Relaxed structures from a DFT study of interstitial Li at the B core of the 90° Shockley partial in BAs (F-43m)

They can include metastable forms and reference structures, such as a clean host or a free molecule. Learned potentials proposed many of the starting structures, and made any amorphous part.

The defect in the dipole's cell (As288B288Li, net moment 1 μB), relaxed in r2SCAN:
577
Lattice="16.5858 -16.6472 0.0114 18.557 16.6472 -0.0169 0 0 13.5337" pbc="T T T"
As 17.326 -14.205 0.024
B 19.236 -13.493 0.024
As 13.286 -11.445 0.016
As 19.15 -11.422 0.017
B 15.237 -10.74 0.018
B 21.065 -10.7 0.012
As 9.28 -8.686 0.016
As 15.204 -8.659 0.015
As 21.038 -8.647 0.009
B 17.161 -7.967 0.014
As 17.181 -5.891 0.015
As 22.985 -5.914 0.004
B 24.93 -5.262 0.021
B 7.254 -5.18 0.011
B 13.267 -5.187 0.012
B 19.143 -5.201 0.011
As 24.96 -3.215 0.025
As 7.181 -3.091 0.005
As 13.353 -3.105 0.018
As 19.227 -3.127 0.014
B 3.213 -2.429 0.025
B 15.364 -2.42 0.013
B 21.193 -2.442 0.006
As 15.596 -0.345 0.034
B 0.99 0.355 0.036
B 17.57 0.351 0.012
As 17.797 2.424 0.013
As 29.997 2.37 0.014
As 6.473 2.5 0.01
As 12.079 2.567 0.034
B 25.815 2.996 0.022
B 19.784 3.119 0.01
B 31.936 3.125 0.01
B 14.014 3.183 0.007
As 25.844 5.12 0.009
As 14.08 5.233 0.009
As 19.89 5.193 0.008
B 27.837 5.836 0.002
B 16.023 5.906 0.006
B 21.872 5.874 0.01
As 10.25 7.985 -0.007
As 16.053 7.966 0.006
As 21.904 7.959 0.007
B 12.191 8.641 0.012
B 23.874 8.65 0.009
B 17.995 8.661 0.003
As 12.182 10.681 0.025
As 17.976 10.731 0.001
As 23.856 10.746 0.003
B 14.105 11.378 -0.006
B 19.914 11.432 0.001
As 19.836 13.508 0.001
B 15.943 14.18 -0.007
B 26.898 -2.589 0.087
As 2.986 -0.338 0.068
B 6.712 0.408 0.081
As 27.145 -0.59 0.336
B 11.655 0.569 0.338
B 9.954 0.559 0.994
As 29.464 -0.544 1.549
As 9.326 2.543 1.522
As 10.304 -3.015 1.596
B 7.355 5.979 1.649
As 14.407 -14.216 1.711
B 16.332 -13.501 1.714
As 16.236 -11.43 1.709
As 22.034 -11.391 1.695
B 12.254 -10.788 1.707
B 18.17 -10.73 1.708
As 12.235 -8.676 1.7
As 18.136 -8.659 1.704
As 23.928 -8.64 1.681
B 8.29 -7.97 1.709
B 14.211 -7.974 1.708
B 20.077 -7.96 1.702
B 25.874 -8 1.696
As 25.874 -5.973 1.703
As 14.232 -5.882 1.71
As 20.095 -5.897 1.702
As 8.289 -5.844 1.698
B 27.804 -5.315 1.746
B 16.213 -5.198 1.708
B 22.043 -5.216 1.698
B 10.28 -5.132 1.651
As 4.24 -3.105 1.718
As 16.299 -3.118 1.714
As 22.11 -3.15 1.699
B 29.699 -2.57 1.691
B 24.061 -2.491 1.711
B 6.196 -2.367 1.731
B 12.388 -2.364 1.686
B 18.285 -2.427 1.706
As 18.473 -0.352 1.709
As 24.205 -0.406 1.679
B 20.457 0.341 1.686
B 33.234 0.345 1.687
B 14.706 0.366 1.731
As 14.904 2.442 1.707
As 20.736 2.41 1.699
As 3.633 2.457 1.71
B 28.87 2.973 1.7
B 16.866 3.128 1.704
B 22.773 3.078 1.697
B 5.507 3.201 1.694
B 11.176 3.308 1.69
As 28.825 5.111 1.694
As 16.966 5.199 1.7
As 22.854 5.166 1.7
As 11.203 5.314 1.694
B 24.858 5.827 1.712
B 13.142 5.937 1.698
B 18.928 5.892 1.699
As 24.876 7.948 1.701
As 13.159 7.974 1.702
As 18.965 7.967 1.697
B 15.09 8.658 1.697
B 20.924 8.662 1.697
As 15.072 10.713 1.695
As 20.908 10.745 1.695
B 16.994 11.419 1.692
B 22.863 11.454 1.696
As 16.919 13.487 1.686
B 18.83 14.199 1.691
As 18.617 16.291 1.699
As 27.798 -3.286 1.779
As 12.748 -0.296 1.794
B 3.957 0.378 1.771
As 26.731 2.302 1.76
As 6.021 -0.267 1.874
B 26.169 0.275 1.89
As 9.853 -0.241 3.035
B 8.345 3.281 3.248
B 9.403 -2.302 3.292
As 32.283 -0.382 3.348
B 30.252 0.304 3.315
As 8.328 5.304 3.312
As 17.329 -14.205 3.406
B 19.237 -13.489 3.408
As 13.281 -11.452 3.397
As 19.149 -11.424 3.399
B 15.235 -10.746 3.398
B 21.067 -10.716 3.393
As 9.278 -8.688 3.398
As 15.203 -8.664 3.397
As 21.036 -8.661 3.391
B 11.249 -7.958 3.387
B 17.16 -7.97 3.396
B 22.966 -7.975 3.378
As 17.182 -5.895 3.397
As 22.972 -5.937 3.387
As 11.257 -5.84 3.371
B 24.914 -5.315 3.389
B 13.253 -5.166 3.401
B 19.142 -5.202 3.394
B 7.308 -5.113 3.398
As 24.927 -3.296 3.393
As 30.638 -3.205 3.4
As 13.313 -3.071 3.413
As 19.225 -3.131 3.394
As 7.295 -2.975 3.394
B 3.196 -2.434 3.402
B 15.342 -2.409 3.409
B 21.187 -2.444 3.39
As 21.345 -0.369 3.381
As 2.967 -0.341 3.418
B 23.298 0.3 3.355
B 0.992 0.356 3.394
B 17.558 0.353 3.42
As 17.797 2.426 3.399
As 23.71 2.36 3.415
As 29.967 2.376 3.374
As 12.028 2.483 3.377
As 6.465 2.559 3.394
B 13.977 3.144 3.394
B 19.788 3.118 3.392
B 31.924 3.115 3.377
As 25.841 5.121 3.428
As 14.064 5.209 3.389
As 19.893 5.196 3.39
B 27.838 5.832 3.394
B 16.013 5.892 3.39
B 21.878 5.879 3.389
B 10.249 5.972 3.377
As 10.251 7.996 3.387
As 16.047 7.956 3.387
As 21.913 7.971 3.387
B 12.195 8.64 3.397
B 17.989 8.655 3.388
B 23.89 8.67 3.389
As 12.188 10.673 3.413
As 17.971 10.727 3.384
As 23.885 10.782 3.384
B 14.102 11.387 3.392
B 19.908 11.427 3.385
As 19.827 13.501 3.381
B 15.938 14.181 3.375
B 26.826 -2.596 3.487
As 15.556 -0.335 3.45
B 11.792 0.397 3.453
B 25.812 3.001 3.466
B 6.922 0.564 3.693
As 26.516 -0.591 3.761
B 8.568 0.562 4.398
As 24.237 -0.561 4.933
As 9.186 2.525 4.924
As 10.292 -3.009 5.043
B 7.367 5.959 5.029
As 14.391 -14.221 5.09
B 16.323 -13.508 5.095
As 16.23 -11.435 5.092
As 22.035 -11.385 5.09
B 12.279 -10.753 5.088
B 18.166 -10.735 5.09
As 12.251 -8.658 5.08
As 18.132 -8.664 5.088
As 23.935 -8.647 5.064
B 8.288 -7.971 5.09
B 14.22 -7.963 5.087
B 20.072 -7.969 5.083
B 25.872 -7.984 5.086
As 25.873 -5.954 5.094
As 14.239 -5.877 5.086
As 20.088 -5.909 5.085
As 8.289 -5.848 5.086
B 27.809 -5.305 5.114
B 16.22 -5.195 5.088
B 22.031 -5.236 5.078
B 10.274 -5.129 5.068
As 27.798 -3.274 5.143
As 22.086 -3.187 5.08
As 4.222 -3.123 5.085
As 16.308 -3.119 5.091
B 24.027 -2.575 5.073
B 29.662 -2.506 5.081
B 6.157 -2.369 5.083
B 12.338 -2.351 5.124
B 18.295 -2.425 5.088
As 18.495 -0.351 5.099
As 29.484 -0.412 5.05
B 20.474 0.346 5.082
B 33.222 0.343 5.052
B 3.844 0.373 5.12
As 26.984 2.341 5.149
As 14.886 2.44 5.095
As 20.731 2.417 5.088
As 3.634 2.462 5.088
B 16.859 3.123 5.087
B 22.75 3.095 5.087
B 28.953 3.08 5.092
B 5.517 3.218 5.089
B 11.125 3.18 5.061
As 11.175 5.239 5.064
As 16.963 5.197 5.083
As 22.847 5.178 5.085
As 28.877 5.168 5.081
B 13.121 5.901 5.08
B 18.927 5.888 5.082
B 24.846 5.854 5.097
As 13.147 7.95 5.084
As 18.964 7.964 5.079
As 24.871 7.961 5.084
B 15.085 8.64 5.078
B 20.923 8.656 5.079
As 15.073 10.696 5.075
As 20.904 10.738 5.075
B 16.992 11.417 5.074
B 22.856 11.442 5.075
As 16.922 13.49 5.07
B 18.836 14.2 5.072
As 18.629 16.292 5.065
As 5.796 -0.286 5.171
As 12.501 -0.262 5.249
B 14.579 0.372 5.151
B 27.524 0.298 5.278
As 8.672 -0.268 6.402
B 9.134 -2.33 6.666
As 21.437 -0.377 6.737
B 23.486 0.302 6.716
B 30.401 0.296 6.73
As 23.755 2.369 6.748
B 8.34 3.263 6.655
As 8.319 5.29 6.714
As 17.325 -14.205 6.788
B 19.235 -13.493 6.787
As 13.285 -11.446 6.783
As 19.15 -11.422 6.782
B 15.237 -10.74 6.785
B 21.066 -10.699 6.775
As 9.281 -8.683 6.783
As 15.204 -8.659 6.781
As 21.039 -8.646 6.775
B 11.255 -7.967 6.769
B 17.161 -7.966 6.781
B 22.975 -7.958 6.758
As 11.271 -5.859 6.752
As 17.183 -5.89 6.781
As 22.988 -5.911 6.77
B 24.933 -5.258 6.785
B 7.256 -5.173 6.777
B 13.264 -5.179 6.777
B 19.146 -5.201 6.778
As 24.969 -3.208 6.794
As 30.641 -3.22 6.76
As 7.188 -3.081 6.77
As 13.345 -3.093 6.778
As 19.231 -3.127 6.78
B 3.214 -2.429 6.79
B 15.359 -2.416 6.781
B 21.203 -2.446 6.772
As 32.349 -0.376 6.753
As 2.987 -0.338 6.83
As 15.579 -0.341 6.794
B 0.988 0.354 6.799
B 6.741 0.398 6.841
B 17.564 0.352 6.78
As 17.795 2.424 6.78
As 29.994 2.369 6.781
As 6.486 2.491 6.769
As 12.065 2.556 6.79
B 25.826 3.012 6.792
B 19.785 3.117 6.779
B 31.934 3.123 6.776
B 14.001 3.18 6.778
As 25.848 5.129 6.777
As 14.076 5.23 6.776
As 19.89 5.193 6.776
B 27.84 5.841 6.77
B 16.02 5.905 6.774
B 21.873 5.874 6.778
B 10.247 5.95 6.752
As 10.25 7.982 6.76
As 16.052 7.966 6.772
As 21.905 7.96 6.774
B 12.192 8.636 6.775
B 17.993 8.661 6.77
B 23.875 8.652 6.776
As 12.184 10.672 6.788
As 17.975 10.732 6.768
As 23.858 10.749 6.77
B 14.104 11.376 6.76
B 19.913 11.432 6.768
As 19.836 13.508 6.768
B 15.942 14.18 6.758
B 26.91 -2.584 6.855
As 27.204 -0.584 7.108
B 11.607 0.573 7.063
B 9.954 0.575 7.742
As 29.477 -0.55 8.343
As 9.324 2.548 8.283
As 23.928 -8.639 8.443
B 10.28 -5.13 8.418
As 10.303 -3.013 8.357
B 20.501 0.34 8.449
B 5.504 3.201 8.445
B 11.174 3.309 8.449
B 7.354 5.98 8.402
As 14.408 -14.216 8.477
B 16.333 -13.501 8.479
As 16.236 -11.429 8.475
As 22.034 -11.39 8.457
B 12.256 -10.785 8.474
B 18.171 -10.729 8.473
As 12.237 -8.674 8.467
As 18.138 -8.658 8.471
B 8.29 -7.967 8.476
B 14.213 -7.973 8.473
B 20.079 -7.958 8.468
B 25.872 -7.997 8.462
As 25.873 -5.968 8.472
As 14.234 -5.881 8.473
As 20.099 -5.894 8.469
As 8.289 -5.842 8.464
B 27.808 -5.326 8.504
B 16.216 -5.196 8.474
B 22.049 -5.212 8.465
As 27.81 -3.306 8.542
As 4.241 -3.105 8.484
As 16.304 -3.117 8.476
As 22.123 -3.145 8.469
B 29.705 -2.576 8.461
B 24.077 -2.484 8.482
B 6.197 -2.366 8.495
B 12.387 -2.36 8.453
B 18.293 -2.426 8.472
As 18.498 -0.353 8.463
As 24.257 -0.402 8.468
As 12.734 -0.29 8.528
B 33.236 0.345 8.452
B 3.958 0.378 8.533
B 14.699 0.367 8.497
As 26.745 2.311 8.526
As 14.901 2.442 8.471
As 20.75 2.409 8.462
As 3.631 2.457 8.47
B 28.872 2.976 8.469
B 16.864 3.128 8.472
B 22.786 3.072 8.466
As 28.829 5.114 8.461
As 16.965 5.199 8.466
As 22.86 5.163 8.465
As 11.204 5.314 8.46
B 24.861 5.83 8.48
B 13.142 5.938 8.465
B 18.928 5.892 8.466
As 13.159 7.974 8.469
As 18.965 7.968 8.463
As 24.877 7.951 8.468
B 15.09 8.659 8.463
B 20.924 8.662 8.463
As 15.072 10.713 8.462
As 20.909 10.745 8.462
B 16.994 11.42 8.459
B 22.863 11.455 8.462
As 16.919 13.487 8.453
B 18.83 14.2 8.457
As 18.618 16.291 8.463
As 6.023 -0.267 8.626
B 26.224 0.282 8.651
As 9.83 -0.249 9.77
B 8.319 3.299 9.98
B 22.968 -7.971 10.143
As 11.259 -5.839 10.137
B 9.394 -2.31 10.06
As 32.296 -0.379 10.12
B 30.277 0.306 10.093
As 29.972 2.377 10.143
As 12.029 2.489 10.137
As 6.446 2.564 10.15
B 31.927 3.116 10.145
As 8.319 5.319 10.07
B 10.246 5.973 10.141
As 19.827 13.502 10.147
B 15.942 14.182 10.144
As 17.329 -14.204 10.171
B 19.237 -13.488 10.172
As 13.283 -11.451 10.164
As 19.149 -11.422 10.165
B 15.236 -10.744 10.165
B 21.068 -10.714 10.157
As 9.28 -8.687 10.165
As 15.205 -8.663 10.163
As 21.038 -8.658 10.157
B 11.249 -7.958 10.154
B 17.162 -7.969 10.162
As 17.185 -5.893 10.162
As 22.976 -5.93 10.156
B 24.916 -5.297 10.159
B 13.256 -5.171 10.164
B 19.146 -5.2 10.161
B 7.307 -5.115 10.165
As 24.943 -3.271 10.17
As 30.642 -3.206 10.171
As 13.322 -3.08 10.168
As 19.234 -3.128 10.161
As 7.29 -2.978 10.16
B 26.856 -2.602 10.235
B 3.195 -2.433 10.167
B 15.35 -2.412 10.172
B 21.198 -2.44 10.16
As 21.382 -0.366 10.155
As 2.967 -0.34 10.18
As 15.578 -0.339 10.198
B 23.344 0.294 10.159
B 0.993 0.357 10.159
B 11.813 0.384 10.209
B 17.578 0.353 10.175
As 17.804 2.426 10.16
As 23.723 2.357 10.187
B 25.816 3.001 10.232
B 13.981 3.146 10.162
B 19.794 3.116 10.155
As 25.844 5.121 10.195
As 14.064 5.213 10.156
As 19.896 5.195 10.154
B 27.839 5.833 10.161
B 16.014 5.893 10.157
B 21.881 5.877 10.155
As 10.25 7.999 10.153
As 16.047 7.957 10.154
As 21.914 7.969 10.152
B 12.195 8.641 10.164
B 17.99 8.655 10.154
B 23.89 8.67 10.156
As 12.188 10.673 10.179
As 17.971 10.727 10.151
As 23.885 10.782 10.151
B 14.103 11.386 10.16
B 19.908 11.427 10.151
As 26.645 -0.598 10.45
B 6.897 0.566 10.447
B 8.522 0.569 11.141
As 9.122 2.613 11.684
As 12.252 -8.659 11.846
As 23.933 -8.643 11.831
B 22.032 -5.23 11.848
B 10.276 -5.131 11.835
As 10.294 -3.008 11.81
As 24.277 -0.522 11.791
As 29.5 -0.409 11.823
B 20.473 0.346 11.846
B 33.234 0.344 11.823
B 11.116 3.192 11.826
As 11.174 5.25 11.832
As 16.967 5.199 11.849
As 28.878 5.166 11.848
B 13.122 5.905 11.848
B 18.93 5.888 11.847
B 7.364 5.964 11.796
As 18.965 7.964 11.845
B 15.086 8.641 11.845
B 20.923 8.655 11.845
As 15.073 10.696 11.843
As 20.904 10.737 11.841
B 16.993 11.417 11.842
B 22.855 11.441 11.842
As 16.924 13.49 11.838
B 18.837 14.2 11.84
As 18.636 16.293 11.834
As 14.395 -14.22 11.858
B 16.325 -13.507 11.862
As 16.232 -11.433 11.859
As 22.031 -11.382 11.857
B 12.28 -10.754 11.855
B 18.168 -10.734 11.858
As 18.133 -8.663 11.855
B 8.289 -7.973 11.857
B 14.221 -7.965 11.853
B 20.073 -7.967 11.85
B 25.872 -7.981 11.853
As 14.241 -5.879 11.852
As 20.09 -5.906 11.853
As 25.872 -5.949 11.861
As 8.289 -5.849 11.853
B 27.81 -5.301 11.882
B 16.221 -5.196 11.854
As 27.802 -3.27 11.907
As 22.098 -3.177 11.852
As 4.219 -3.124 11.852
As 16.312 -3.12 11.856
B 24.034 -2.542 11.851
B 29.666 -2.503 11.851
B 6.154 -2.37 11.851
B 12.36 -2.38 11.887
B 18.297 -2.425 11.853
As 18.5 -0.351 11.86
As 5.784 -0.285 11.937
B 3.835 0.374 11.887
B 14.64 0.376 11.909
As 26.985 2.332 11.912
As 14.899 2.445 11.858
As 20.732 2.416 11.853
As 3.628 2.463 11.855
B 16.869 3.125 11.851
B 22.75 3.096 11.853
B 28.952 3.078 11.858
B 5.511 3.221 11.855
As 22.847 5.177 11.852
B 24.846 5.851 11.863
As 13.147 7.955 11.853
As 24.871 7.959 11.851
As 12.616 -0.31 11.999
B 27.545 0.295 12.028
Li 10.512 0.768 12.058
As 8.625 -0.295 13.215
B 9.13 -2.349 13.441
B 8.321 3.283 13.447
B 11.254 -7.97 13.536
B 22.973 -7.96 13.528
As 11.272 -5.862 13.52
As 30.642 -3.219 13.528
As 21.395 -0.368 13.525
As 32.356 -0.376 13.521
B 23.394 0.297 13.491
B 30.415 0.301 13.494
As 23.73 2.361 13.522
As 8.312 5.306 13.491
B 10.245 5.953 13.522
